First-principles data

Q: What does r2SCAN+rVV10 give for AsTe2 in C2?
A: The theoretical minimum direct band gap is 0.83 eV.

Task: estimate the DFT (r2SCAN) result for monoclinic K5Co2S6 in C2/m.
Answer: formation energy from the elements -1.0 eV/atom

Q: What does HSE06 with spin-orbit coupling give for PbThO3 in Pm-3m?
A: The theoretical VBM–CBM gap is 1.0 eV.

Task: estimate the PBEsol+DMFT at 600 K, paramagnetic result for tetragonal Co2SiO4 in I-42d (double counting: following, kelvin: 600).
Answer: paramagnetic bandgap Eg calculated with DMFT 4.2 eV, largest screened local moment along one axis from paramagnetic DMFT 2.9 Bohr magnetons and maximum instantaneous local moment along a single axis (DMFT) 2.90 Bohr magnetons

Task: estimate the r2SCAN+rVV10 result for triclinic SnNbO3 in P-1.
Answer: net spin moment 0.0 Bohr magnetons per atom

Task: estimate the DFT (r2SCAN) result for CaRu3B2 in P6/mmm (remark: the magnetic order is undecided).
Answer: net spin moment 0.3 Bohr magnetons per atom

Task: estimate the DFT (r2SCAN) result for orthorhombic LaPtCd2 in Cmcm.
Answer: volume 23 Å³ per atom

Q: What does r2SCAN+U+rVV10 fit to orders give for monoclinic Cr2TaO6 in P21?
A: The spin-wave bandwidth from exchange constants fitted to magnetic orderings is 247 meV, the Curie-Weiss temperature from energy mapping is 715 K and the magnon stiffness by total-energy mapping analysis is 149 meV Å².

Task: estimate the r2SCAN+rVV10 result for trigonal SiAs2O6F2 in P-3.
Answer: volume 12 Å³ per atom

Q: What does hybrid DFT (HSE06) give for tetragonal NaTlI2 in I4/mcm?
A: The theoretical minimum direct band gap is 2.39 eV.

Task: estimate the r2SCAN+rVV10 result for K3BeH5 in I4/mcm.
Answer: theoretical minimum direct band gap 4.31 eV

Task: estimate the DFT (r2SCAN) result for HfWBe4C4 in P63/mmc.
Answer: net spin moment 0.0 Bohr magnetons per atom

Task: estimate the r2SCAN+rVV10 result for rhombohedral KIrS2 in R-3m.
Answer: crystallographic density Dx 6.24 g/cm³, decomposition energy ΔEd (compound minus competing phases) -63 meV atom⁻¹ and cohesive energy 4.55 eV/atom

Task: estimate the hybrid DFT (HSE06) result for rhombohedral CaZrO3 in R3c.
Answer: net spin moment 0.0 Bohr magnetons per atom

Task: estimate the DFT (PBE) result for perovskite InCrO3.
Answer: net spin moment 0.0 Bohr magnetons per atom

Task: estimate the DFT (r2SCAN) result for monoclinic Th4Ni3Ir in Pm (ISPIN = 1).
Answer: formation energy from the elements -0.6 eV/atom

Task: estimate the r2SCAN+U result for tetragonal Rb2MnPdF6 in P4/mmm.
Answer: highest magnetic moment on any atom 4.17 Bohr magnetons and volume magnetization μ0M 0.00 T

Q: What does DFT (r2SCAN) give for HfGeTe in P4/nmm?
A: The crystallographic density Dx is 8.83 g/cm³, the decomposition energy ΔEd (compound minus competing phases) is -24 meV atom⁻¹, the cohesive energy is 4.93 eV/atom and the N(EF) is 0.20 per eV per atom.
In experiments on HfGeTe (P4/nmm), the density is 9.88 g/cm³ (tetragonal, X-ray density).

Task: estimate the r2SCAN+rVV10 result for tetragonal Rb2CuCl4·2H2O in P42/mnm.
Answer: crystallographic density Dx 3.06 g/cm³, decomposition energy ΔEd (compound minus competing phases) -3 meV atom⁻¹ and cohesive energy 3.41 eV/atom

Q: What does DFT (r2SCAN) give for tetragonal Sr12Ni2Sn3 in I4/mmm?
A: The highest magnetic moment on any atom is 0.22 Bohr magnetons, the volume magnetization μ0M is 0.01 T, the magnitude of the spin polarisation P at the Fermi energy is 21 % and the min(E_non-FM) − EFM is 0.0 meV per magnetic atom.

Q: What does hybrid DFT (HSE06) give for rhombohedral HgCdSe2 in R3m?
A: The theoretical VBM–CBM gap is 0.5 eV.

Q: What does r2SCAN+rVV10 give for cubic Cs2CaSnCl6 in Fm-3m?
A: The theoretical minimum direct band gap is 3.89 eV.

Task: estimate the r2SCAN+rVV10 result for orthorhombic Ca3CdS4 in Pmmm.
Answer: crystallographic density Dx 3.38 g/cm³ and cohesive energy 4.57 eV/atom

Q: What does G0W0@r2SCAN give for CsRbO in P21/m?
A: The theoretical Eg (G0W0) is 3.02 eV.

Task: estimate the hybrid DFT (HSE06) result for La2CeO5 in Pnma.
Answer: theoretical minimum direct band gap 3.79 eV

Task: estimate the r2SCAN+U fit to orders result for KFeF3 in Cmmm.
Answer: spin-wave bandwidth from exchange constants fitted to magnetic orderings 21 meV, Curie-Weiss temperature from energy mapping -174 K, magnon speed from a fit to the energies of magnetic configurations 7.7 km s⁻¹ and T_N^MF (total-energy mapping) 162 K

Q: What does r2SCAN+U give for orthorhombic RbCr2F6 in Imma?
A: The formation energy from the elements is -3.0 eV/atom.

Q: What does DFT (r2SCAN) give for B20 CoGe?
A: The crystallographic density Dx is 9.05 g/cm³, the decomposition energy ΔEd (compound minus competing phases) is 84 meV atom⁻¹, the cohesive energy is 4.32 eV/atom and the N(EF) is 0.25 per eV per atom.
In experiments on CoGe (Ni3Sn4 type, C2/m), the density is 8.24 g/cm³ (pycnometric).

Q: What does DFT (r2SCAN) give for SrHF in P4/nmm?
A: The formation energy from the elements is -2.4 eV/atom.

Q: What does hybrid DFT (HSE06) give for CdPo in F-43m?
A: The theoretical minimum direct band gap is 0.18 eV.

Task: estimate the r2SCANh result for orthorhombic ZnBeGe2N4 in Pmm2.
Answer: theoretical minimum direct band gap 3.26 eV and crystallographic density Dx 5.65 g/cm³

Task: estimate the r2SCAN+U result for triclinic CoThI5F in P1.
Answer: volume 41 Å³ per atom